First-principles data

CaTl3 (space group Pm-3m, no. 221) by PBEsol -> formation energy -0.29 eV atom⁻¹
ZrCoSi (space group Pnma, no. 62) by r²SCAN -> formation energy -0.81 eV atom⁻¹
Ca6RuO8 (space group Fm-3m) by r²SCAN -> formation energy -2.83 eV atom⁻¹
TaSbO4 (space group Pnna, no. 52) by r²SCAN -> formation energy -2.42 eV atom⁻¹